Relaxed structures from a DFT study of interstitial Ga at the perfect screw dislocation in Si (Fd-3m)

They can include metastable forms and reference structures, such as a clean host or a free molecule. Learned potentials proposed many of the starting structures, and made any amorphous part.

The defect in the dipole's cell (GaSi576, charge -1), relaxed in r2SCAN:
577
Lattice="20.3435 -18.8596 1.9249 19.8426 18.8596 -1.9245 0 0 15.3992" pbc="T T T"
Si 28.892 9.813 -0.972
Si 13.282 8.969 -0.684
Si 26.66 9.062 -0.75
Si 24.441 5.922 -0.555
Si 13.278 6.613 -0.624
Si 24.41 13.011 -0.585
Si 17.762 5.876 -0.463
Si 19.98 6.684 -0.46
Si 19.972 9.04 -0.497
Si 15.503 9.773 -0.546
Si 22.194 9.845 -0.546
Si 15.502 12.131 -0.506
Si 22.188 12.203 -0.488
Si 17.72 12.935 -0.438
Si 17.789 3.522 -0.326
Si 17.699 15.29 -0.3
Si 19.91 16.106 -0.286
Si 13.567 -0.453 0.048
Si 15.732 0.363 -0.031
Si 39.051 0.385 0.012
Si 19.845 18.458 -0.039
Si 26.722 -0.439 0.089
Si 5.595 0.442 0.082
Si 32.537 0.353 0.078
Si 24.617 -3.549 0.391
Si 13.502 -2.811 0.358
Si 5.484 2.786 0.36
Si 34.509 3.481 0.392
Si 32.279 2.685 0.522
Si 11.317 -3.702 0.641
Si 26.828 -2.752 0.564
Si 7.716 3.508 0.61
Si 11.305 -6.021 0.712
Si 7.71 5.883 0.707
Si 30.013 6.639 0.813
Si 29.143 -9.027 0.93
Si 29.148 -6.662 0.867
Si 30.013 9.005 0.9
Si 9.053 -6.688 1.034
Si 9.926 9.015 0.981
Si 27.796 3.47 1.072
Si 27.789 5.852 1.074
Si 9.924 6.651 1.056
Si 31.382 -5.946 1.232
Si 28.754 -0.386 1.208
Si 12.168 9.74 1.213
Si 25.544 9.852 1.212
Si 31.366 -3.591 1.329
Si 14.409 5.844 1.347
Si 25.543 12.215 1.288
Si 6.761 -2.664 1.375
Si 12.202 2.678 1.351
Si 16.631 6.645 1.438
Si 23.323 6.703 1.381
Si 16.625 9.001 1.394
Si 23.318 9.062 1.358
Si 18.845 9.807 1.429
Si 14.389 12.906 1.417
Si 4.542 -3.486 1.497
Si 25.571 2.737 1.487
Si 14.424 3.486 1.491
Si 21.102 5.903 1.469
Si 18.837 12.162 1.479
Si 21.055 12.969 1.462
Si 33.587 -2.807 1.566
Si 10.283 -0.549 1.603
Si 18.912 2.735 1.631
Si 21.123 3.547 1.598
Si 21.027 15.323 1.609
Si 16.777 -0.433 1.95
Si 23.341 -0.398 1.932
Si 2.193 0.417 1.908
Si 12.402 0.354 1.882
Si 18.984 0.384 1.896
Si 25.515 0.393 1.887
Si 33.605 -0.463 1.953
Si 6.674 -0.34 2.028
Si 35.787 0.361 1.979
Si 19.152 -16.122 2.181
Si 21.364 -15.307 2.202
Si 21.274 -3.546 2.213
Si 16.828 -2.786 2.184
Si 21.345 -12.952 2.332
Si 19.085 -6.702 2.339
Si 14.616 -3.592 2.287
Si 23.485 -2.744 2.256
Si 35.656 2.709 2.266
Si 4.358 3.575 2.286
Si 16.881 -12.218 2.371
Si 23.564 -12.15 2.41
Si 16.874 -9.86 2.42
Si 23.565 -9.793 2.443
Si 19.094 -9.058 2.38
Si 14.627 -5.948 2.416
Si 21.302 -5.9 2.352
Si 14.657 -13.018 2.458
Si 25.789 -6.633 2.523
Si 10.152 -2.774 2.508
Si 12.406 -9.102 2.612
Si 25.785 -8.986 2.585
Si 12.411 -6.751 2.623
Si 28.03 -3.48 2.588
Si 31.16 3.49 2.553
Si 28.025 -5.855 2.732
Si 8.812 2.867 2.657
Si 31.144 5.849 2.682
Si 8.708 0.561 2.933
Si 28.891 9.816 2.876
Si 7.933 -5.867 3.025
Si 28.908 2.866 3.029
Si 11.058 5.847 3.049
Si 32.526 -6.777 3.146
Si 7.944 -3.499 3.15
Si 26.675 6.664 3.057
Si 26.668 9.035 3.087
Si 30.239 -2.76 3.235
Si 11.06 3.481 3.185
Si 13.287 6.622 3.238
Si 13.284 8.979 3.181
Si 28.721 0.577 3.294
Si 24.444 5.912 3.291
Si 15.507 9.775 3.307
Si 22.191 9.837 3.299
Si 15.504 12.131 3.349
Si 24.407 13.001 3.252
Si 24.453 3.556 3.408
Si 17.755 5.868 3.384
Si 19.975 6.676 3.386
Si 19.969 9.033 3.35
Si 22.186 12.195 3.358
Si 17.721 12.937 3.418
Si 34.717 -3.598 3.476
Si 3.393 -2.717 3.481
Si 15.561 2.698 3.473
Si 22.237 2.76 3.539
Si 17.778 3.511 3.519
Si 36.93 -2.788 3.573
Si 17.697 15.292 3.557
Si 19.907 16.107 3.572
Si 3.239 -0.377 3.823
Si 36.928 -0.436 3.841
Si 15.603 0.355 3.827
Si 22.261 0.411 3.822
Si 13.378 -0.46 3.929
Si 20.079 -0.408 3.853
Si 26.66 -0.36 3.865
Si 5.404 0.437 3.899
Si 32.506 0.364 3.919
Si 39.116 0.386 3.864
Si 19.852 18.457 3.854
Si 22.491 -16.093 4.102
Si 18.029 -15.341 4.14
Si 17.944 -3.573 4.125
Si 20.153 -2.759 4.104
Si 13.487 -2.805 4.206
Si 5.471 2.795 4.211
Si 18.008 -12.985 4.275
Si 24.687 -12.932 4.338
Si 20.227 -12.179 4.267
Si 20.219 -9.823 4.308
Si 15.75 -6.728 4.329
Si 22.433 -6.664 4.303
Si 17.967 -5.927 4.256
Si 24.629 -3.502 4.25
Si 30.421 -0.589 4.306
Si 34.524 3.491 4.251
Si 13.534 -12.242 4.428
Si 15.753 -9.085 4.36
Si 22.441 -9.021 4.353
Si 24.655 -5.861 4.404
Si 26.849 -2.693 4.392
Si 32.303 2.69 4.389
Si 26.91 -12.152 4.511
Si 13.534 -9.89 4.494
Si 26.912 -9.798 4.526
Si 11.262 -5.905 4.546
Si 11.256 -3.529 4.454
Si 7.656 3.684 4.497
Si 7.67 6.002 4.574
Si 29.153 -6.692 4.709
Si 30.009 6.658 4.668
Si 30.015 9.019 4.749
Si 29.143 -9.048 4.779
Si 9.931 9.02 4.833
Si 9.047 -6.678 4.888
Si 9.923 6.663 4.902
Si 31.404 -6.027 5.039
Si 27.765 3.574 5.027
Si 27.776 5.927 4.983
Si 25.536 9.855 5.041
Si 31.409 -3.704 5.107
Si 12.163 9.766 5.077
Si 25.533 12.214 5.129
Si 6.771 -2.695 5.195
Si 12.213 2.648 5.23
Si 14.41 5.827 5.201
Si 23.318 6.703 5.224
Si 16.627 8.996 5.244
Si 23.315 9.06 5.203
Si 4.549 -3.502 5.335
Si 14.434 3.465 5.35
Si 21.097 5.905 5.316
Si 16.632 6.637 5.29
Si 18.849 9.804 5.279
Si 18.844 12.161 5.329
Si 14.383 12.911 5.268
Si 21.063 12.971 5.31
Si 33.595 -2.813 5.405
Si 25.553 2.789 5.353
Si 21.115 3.55 5.444
Si 8.689 0.531 5.454
Si 18.903 2.736 5.477
Si 21.04 15.328 5.456
Si 33.663 -0.454 5.75
Si 6.569 -0.372 5.734
Si 18.958 0.384 5.731
Si 25.544 0.445 5.721
Si 16.771 -0.435 5.758
Si 23.362 -0.38 5.781
Si 2.208 0.417 5.816
Si 35.832 0.359 5.797
Si 12.302 0.323 5.878
Si 19.165 -16.122 6.028
Si 21.376 -15.311 6.049
Si 16.821 -2.785 6.026
Si 14.611 -3.594 6.133
Si 21.275 -3.537 6.065
Si 23.486 -2.723 6.115
Si 35.676 2.703 6.109
Si 4.357 3.575 6.142
Si 21.354 -12.956 6.181
Si 16.882 -12.211 6.223
Si 19.096 -9.052 6.233
Si 19.086 -6.697 6.192
Si 21.304 -5.892 6.204
Si 14.661 -13.012 6.317
Si 23.572 -12.155 6.26
Si 16.875 -9.854 6.272
Si 23.564 -9.8 6.292
Si 14.628 -5.948 6.258
Si 12.403 -9.087 6.436
Si 25.791 -9.021 6.428
Si 12.405 -6.731 6.426
Si 25.784 -6.66 6.366
Si 28.003 -3.523 6.421
Si 8.821 2.753 6.365
Si 31.121 3.483 6.406
Si 10.162 -2.884 6.501
Si 31.133 5.853 6.532
Si 28.012 -5.884 6.561
Si 30.397 -0.62 6.74
Si 28.887 9.823 6.726
Si 10.267 -0.578 6.78
Si 7.917 -5.866 6.879
Si 28.88 2.794 6.931
Si 11.042 5.844 6.893
Si 26.635 6.756 6.911
Si 26.647 9.096 6.939
Si 32.508 -6.742 7.019
Si 7.915 -3.5 7.026
Si 30.252 -2.925 6.968
Si 11.029 3.477 7.009
Si 13.284 8.966 7.023
Si 24.428 5.94 7.148
Si 13.28 6.609 7.081
Si 22.196 9.843 7.148
Si 24.412 13.011 7.103
Si 17.764 5.875 7.238
Si 19.983 6.682 7.238
Si 19.974 9.038 7.202
Si 15.505 9.771 7.154
Si 15.502 12.128 7.195
Si 22.191 12.202 7.209
Si 34.708 -3.594 7.326
Si 3.412 -2.715 7.322
Si 15.582 2.704 7.335
Si 24.435 3.586 7.271
Si 17.721 12.933 7.264
Si 36.919 -2.786 7.428
Si 22.225 2.772 7.39
Si 17.792 3.521 7.377
Si 17.699 15.289 7.402
Si 19.91 16.105 7.416
Si 32.408 0.308 7.638
Si 3.375 -0.374 7.689
Si 20.048 -0.402 7.699
Si 26.601 -0.383 7.686
Si 36.874 -0.437 7.708
Si 15.737 0.364 7.677
Si 22.238 0.42 7.659
Si 39.063 0.385 7.723
Si 19.842 18.456 7.673
Si 13.571 -0.451 7.751
Si 5.598 0.442 7.785
Si 28.708 0.583 7.793
Si 22.489 -16.089 7.963
Si 18.042 -15.338 7.986
Si 17.938 -3.565 7.974
Si 20.148 -2.753 7.954
Si 18.013 -12.984 8.121
Si 20.231 -12.178 8.113
Si 17.962 -5.921 8.107
Si 24.626 -3.508 8.096
Si 13.502 -2.81 8.058
Si 5.485 2.786 8.061
Si 34.518 3.472 8.082
Si 24.69 -12.93 8.198
Si 20.221 -9.823 8.156
Si 15.749 -9.08 8.211
Si 22.442 -9.02 8.201
Si 15.743 -6.723 8.181
Si 22.433 -6.664 8.152
Si 24.654 -5.867 8.247
Si 26.844 -2.702 8.236
Si 32.296 2.651 8.196
Si 13.523 -12.226 8.276
Si 13.521 -9.863 8.34
Si 11.318 -3.699 8.341
Si 7.717 3.509 8.311
Si 26.905 -12.131 8.41
Si 26.908 -9.782 8.404
Si 11.305 -6.017 8.412
Si 7.711 5.883 8.408
Si 30.014 6.679 8.517
Si 29.144 -9.042 8.629
Si 29.144 -6.682 8.556
Si 30.02 9.037 8.601
Si 9.053 -6.68 8.732
Si 9.926 9.016 8.683
Si 27.741 3.709 8.824
Si 27.755 6.027 8.806
Si 9.925 6.652 8.757
Si 31.368 -5.938 8.902
Si 12.161 9.759 8.909
Si 25.533 9.883 8.905
Si 31.354 -3.578 8.988
Si 14.411 5.844 9.05
Si 25.538 12.236 8.983
Si 6.763 -2.664 9.073
Si 12.204 2.679 9.053
Si 16.633 6.645 9.139
Si 23.314 6.719 9.085
Si 16.627 9.002 9.094
Si 23.314 9.075 9.059
Si 18.848 9.806 9.129
Si 14.379 12.908 9.11
Si 4.544 -3.486 9.191
Si 25.564 2.807 9.19
Si 14.426 3.486 9.194
Si 21.099 5.908 9.173
Si 18.838 12.161 9.179
Si 21.057 12.967 9.16
Si 33.576 -2.813 9.255
Si 10.286 -0.547 9.302
Si 18.914 2.737 9.338
Si 21.124 3.552 9.308
Si 21.028 15.321 9.308
Si 25.49 0.451 9.544
Si 33.484 -0.47 9.577
Si 23.328 -0.374 9.62
Si 2.191 0.416 9.615
Si 12.405 0.355 9.585
Si 18.984 0.389 9.625
Si 35.704 0.353 9.639
Si 16.779 -0.429 9.666
Si 6.677 -0.34 9.729
Si 19.16 -16.121 9.882
Si 21.37 -15.305 9.903
Si 21.277 -3.536 9.911
Si 16.83 -2.782 9.888
Si 21.348 -12.95 10.033
Si 19.089 -6.698 10.038
Si 14.618 -3.586 9.989
Si 23.486 -2.716 9.96
Si 35.656 2.702 9.956
Si 4.359 3.576 9.987
Si 16.88 -12.218 10.068
Si 23.565 -12.148 10.11
Si 16.875 -9.859 10.119
Si 23.564 -9.79 10.143
Si 19.097 -9.054 10.08
Si 14.631 -5.941 10.117
Si 21.307 -5.89 10.052
Si 14.656 -13.023 10.153
Si 25.783 -6.631 10.22
Si 10.154 -2.77 10.208
Si 28.745 0.624 10.208
Si 31.16 3.498 10.221
Si 12.413 -9.085 10.312
Si 25.783 -8.985 10.283
Si 12.416 -6.737 10.323
Si 28.011 -3.505 10.278
Si 28.017 -5.869 10.412
Si 8.812 2.868 10.358
Si 31.156 5.862 10.369
Si 8.71 0.561 10.633
Si 28.894 9.837 10.58
Si 7.934 -5.86 10.725
Si 28.899 2.906 10.652
Si 11.058 5.85 10.749
Si 32.506 -6.75 10.839
Si 26.64 6.775 10.772
Si 26.651 9.114 10.798
Si 7.946 -3.494 10.85
Si 30.218 -2.793 10.89
Si 11.06 3.484 10.886
Si 13.285 6.631 10.935
Si 13.28 8.992 10.877
Si 24.437 5.945 10.999
Si 15.505 9.78 11.005
Si 22.19 9.842 11.003
Si 15.497 12.136 11.045
Si 24.407 13.002 10.958
Si 24.458 3.589 11.122
Si 17.755 5.871 11.087
Si 19.975 6.68 11.09
Si 19.969 9.036 11.053
Si 22.186 12.198 11.06
Si 17.716 12.94 11.113
Si 34.705 -3.596 11.171
Si 3.395 -2.721 11.179
Si 15.564 2.699 11.176
Si 22.252 2.772 11.249
Si 17.78 3.515 11.224
Si 36.916 -2.785 11.267
Si 17.689 15.296 11.252
Si 19.902 16.107 11.267
Si 26.821 -0.307 11.38
Si 30.255 -0.505 11.482
Si 3.241 -0.38 11.524
Si 36.854 -0.433 11.523
Si 15.603 0.358 11.536
Si 19.832 18.457 11.54
Si 13.379 -0.457 11.634
Si 20.126 -0.396 11.572
Si 32.43 0.343 11.6
Si 5.406 0.437 11.6
Si 22.326 0.423 11.554
Si 39.066 0.383 11.556
Si 22.492 -16.093 11.804
Si 18.03 -15.345 11.836
Si 17.954 -3.564 11.826
Si 20.165 -2.75 11.808
Si 24.651 -3.469 11.944
Si 13.49 -2.801 11.908
Si 5.471 2.796 11.912
Si 34.525 3.487 11.936
Si 18.007 -12.987 11.972
Si 24.688 -12.93 12.037
Si 20.227 -12.177 11.966
Si 20.223 -9.818 12.007
Si 15.757 -6.721 12.029
Si 22.445 -6.65 12.002
Si 17.975 -5.919 11.956
Si 13.542 -12.233 12.121
Si 15.759 -9.078 12.059
Si 22.446 -9.011 12.053
Si 24.669 -5.838 12.103
Si 26.872 -2.639 12.069
Si 32.304 2.685 12.056
Si 26.911 -12.148 12.211
Si 13.541 -9.88 12.19
Si 26.912 -9.792 12.225
Si 11.266 -5.894 12.247
Si 11.258 -3.521 12.155
Si 7.657 3.686 12.197
Si 7.67 6.006 12.273
Si 29.144 -6.674 12.407
Si 30.032 6.673 12.36
Si 30.028 9.03 12.445
Si 29.141 -9.035 12.475
Si 9.928 9.033 12.532
Si 9.051 -6.662 12.59
Si 27.789 3.665 12.64
Si 27.783 5.991 12.634
Si 9.922 6.673 12.6
Si 31.387 -5.984 12.735
Si 31.397 -3.649 12.799
Si 12.158 9.784 12.771
Si 25.533 9.867 12.77
Si 25.531 12.222 12.845
Si 6.771 -2.694 12.896
Si 12.212 2.649 12.929
Si 14.408 5.831 12.898
Si 23.315 6.71 12.936
Si 16.626 9 12.943
Si 23.312 9.067 12.911
Si 4.549 -3.502 13.037
Si 25.612 2.825 13.039
Si 14.432 3.469 13.047
Si 21.097 5.907 13.021
Si 16.63 6.642 12.99
Si 18.847 9.807 12.979
Si 18.841 12.165 13.026
Si 14.38 12.915 12.967
Si 21.061 12.973 13.01
Si 33.592 -2.814 13.103
Si 8.689 0.532 13.154
Si 18.91 2.738 13.18
Si 21.122 3.552 13.15
Si 21.036 15.329 13.153
Si 6.57 -0.371 13.433
Si 18.978 0.386 13.435
Si 25.809 0.486 13.38
Si 33.571 -0.47 13.461
Si 16.785 -0.432 13.459
Si 23.542 -0.351 13.482
Si 2.195 0.415 13.508
Si 35.759 0.351 13.494
Si 12.296 0.324 13.578
Ga 29.478 0.538 13.564
Si 19.156 -16.125 13.729
Si 21.37 -15.315 13.75
Si 16.827 -2.782 13.726
Si 14.617 -3.589 13.833
Si 21.299 -3.518 13.761
Si 23.518 -2.702 13.815
Si 35.654 2.698 13.81
Si 4.355 3.575 13.841
Si 21.351 -12.958 13.88
Si 16.883 -12.21 13.92
Si 19.1 -9.047 13.932
Si 19.097 -6.688 13.89
Si 21.318 -5.879 13.904
Si 14.662 -13.013 14.01
Si 23.572 -12.153 13.959
Si 16.879 -9.852 13.97
Si 23.567 -9.797 13.991
Si 14.634 -5.942 13.957
Si 12.413 -9.077 14.133
Si 25.795 -9.01 14.126
Si 12.411 -6.722 14.124
Si 25.791 -6.646 14.067
Si 28.008 -3.478 14.122
Si 8.82 2.755 14.063
Si 31.16 3.491 14.066
Si 10.162 -2.882 14.202
Si 31.155 5.857 14.226
Si 28.016 -5.851 14.264
Si 28.928 2.732 14.406
Si 10.264 -0.577 14.482
Si 7.917 -5.863 14.584
Si 11.041 5.848 14.59
Si 26.66 6.709 14.62
Si 32.498 -6.72 14.717
Si 7.914 -3.498 14.729
Si 30.271 -2.934 14.699
Si 11.028 3.48 14.706
Si 34.704 -3.592 15.03
Si 3.411 -2.717 15.023
Si 15.579 2.704 15.031
Si 24.46 3.565 14.968
Si 36.914 -2.783 15.125
Si 22.245 2.766 15.088
Si 30.517 -0.706 15.251
Si 22.317 0.415 15.339
Si 3.37 -0.375 15.382
Si 20.102 -0.401 15.385
Si 36.858 -0.433 15.394
Si 22.486 -16.091 15.662
Si 18.026 -15.346 15.686
Si 17.947 -3.561 15.671
Si 20.16 -2.752 15.651
Si 18.005 -12.991 15.821
Si 20.224 -12.186 15.812
Si 17.968 -5.917 15.805
Si 24.689 -12.929 15.896
Si 20.216 -9.832 15.855
Si 15.755 -9.076 15.91
Si 22.436 -9.032 15.9
Si 15.748 -6.72 15.879
Si 22.427 -6.68 15.853
Si 13.536 -12.219 15.972
Si 13.528 -9.858 16.037
Si 24.644 -5.895 15.954
Si 26.904 -12.128 16.108
Si 26.91 -9.777 16.103
